formula & space group & method & threshold energy for direct absorption of 1 per micrometer [eV] & computed absorption threshold measured from the band-gap energy [eV] & threshold energy for direct absorption of 10 per micrometer [eV] & direct absorption coefficient at 589 nm [per μm] & maximum theoretical PV efficiency for a 0.5-micrometer-thick absorber (direct absorption only) [%] \\
\hline
SrB2TeO6 & R-3 & r²SCAN shifted to the HSE06 gap & 4.03 & 0.00 & 4.15 & 0.00 & 0.0 \\
C28H28CdCl2N8 & #2 & r²SCAN+rVV10 shifted to the HSE06 gap & 4.96 & 0.07 & 5.38 & 0.00 & 0.0 \\
lanthanum zinc palladium oxide (La2ZnPdO6) & #148 & r²SCAN shifted to the HSE06 gap & 3.33 & 0.28 & 3.61 & 0.00 & 2.2 \\
Cs3Ca2Br3Cl4 & #71 & r²SCAN+rVV10 shifted to the HSE06 gap & 6.22 & 0.31 & 6.73 & 0.00 & 0.0 \\
strontium magnesium bromide (SrMg5Br12) & #12 & r²SCAN+rVV10 shifted to the HSE06 gap & 5.52 & 0.13 & 6.40 & 0.00 & 0.0 \\
KBaScF6 & P-31c & r²SCAN shifted to the HSE06 gap & 9.18 & 0.37 & 9.29 & 0.00 & 0.0 \\
Cs2RbMnO4 & Imm2 & r²SCAN+U shifted to the HSE06 gap & 3.75 & 0.01 & 3.95 & 0.00 & 0.4 \\
hexagonal LaBr3 & P63/m & r²SCAN+rVV10 shifted to the HSE06 gap & 4.73 & 0.09 & 4.83 & 0.00 & 0.0 \\
NaWO2(PO4) & #14 & r²SCAN shifted to the HSE06 gap & 5.26 & 0.14 & 5.67 & 0.00 & 0.0 \\
C12H12CuN2O6S & #15 & r²SCAN+rVV10 shifted to the HSE06 gap & 4.28 & 0.74 & 4.76 & 0.00 & 0.1 \\
BaB4Se7 & Pmn21 & r²SCAN shifted to the HSE06 gap & 3.38 & 0.31 & 3.69 & 0.00 & 1.9 \\
Li-natrolite (Li2Al2Si3O10·2H2O) & - & r²SCAN shifted to the HSE06 gap & 7.71 & 1.00 & 8.36 & 0.00 & 0.0 \\
potassium indium chloride (K3InCl4) & #65 & r²SCAN+rVV10 shifted to the HSE06 gap & 4.37 & 0.08 & 4.53 & 0.00 & 0.0 \\
C5H10ClN3 & #14 & r²SCAN+rVV10 shifted to the HSE06 gap & 5.97 & 0.42 & 6.02 & 0.00 & 0.0 \\
calcium magnesium vanadium oxide (CaMg14VO16) & #47 & r²SCAN+U shifted to the HSE06 gap & 4.87 & 2.11 & 5.12 & 0.00 & 0.1 \\
C11H8Cl2N2OS & #2 & r²SCAN+rVV10 shifted to the HSE06 gap & 4.38 & 0.03 & 4.39 & 0.00 & 0.0 \\